DFT results

| Compound | Space group | Case | Theory | Result |
|---|---|---|---|---|
| hexagonal CsSrCO3F | No. 187 | +1.5% isotropic strain within the (11-20) plane | SevenNet-0 (machine-learned potential) | strain energy per atom 1.953 meV per atom; average in-plane stress (tensile positive) 1.097 GPa |
| orthorhombic perovskite potassium metaniobate | - | -2.4% isotropic strain within the (001) plane | DFT-PBEsol | strain energy per atom 16.25 meV per atom; average in-plane stress (tensile positive) -8.608 GPa |
| monoclinic ordered Cd0.25Zn0.75S0.75Te0.25 | No. 8 | +3% strain applied along the [100] axis | PET-OMAD-S (machine-learned potential) | strain energy per atom 4.488 meV per atom; σ (uniaxial, tension positive) 2.122 GPa |
| Pb2MgSnTe4 | R3m | +2% biaxial strain in the (11-20) plane | DFT (r2SCAN) | strain energy per atom 3.811 meV per atom; average in-plane stress (tensile positive) 0.689 GPa |
| orthorhombic ordered AlP0.5Sb0.5 | No. 26 | -1.2% strain applied along the [001] axis | r2SCAN+D3(BJ)-ATM | strain energy per atom 1.538 meV per atom; σ (uniaxial, tension positive) -1.685 GPa |
| wurtzite boron monophosphide | - | +0.75% isotropic strain within the (11-20) plane | DFT (r2SCAN) | strain energy per atom 1.881 meV per atom; average in-plane stress (tensile positive) 3.394 GPa |
| monoclinic ruthenium diselenide | No. 12 | strained +3.6% in shear between [001] and [010] | optB88-vdW | strain energy per atom 5.318 meV per atom; shear stress σ_s 2.211 GPa |
| orthorhombic Al4NP2As | No. 25 | -1% strain applied along the [001] axis | GFN1-xTB (tight binding) | strain energy per atom 0.346 meV per atom; σ (uniaxial, tension positive) -0.594 GPa |